When WHfNbO6 in P312 (on the lattice of WHfTiO6) is calculated with rMS-RPBEl, the near-Fermi-level density of states (DOS, window half-width ≈ 0.2 eV) is 0.788 states/eV per atom.